Simulation summary

crystal  space group  theory  mass density [g/cm^3]  signed distance to the hull of all other phases (positive above) [meV atom⁻¹]  atomisation energy per atom [eV atom⁻¹]
Cs3(NO3)I2  P21/m  r2SCAN+rVV10  4.28  35  3.46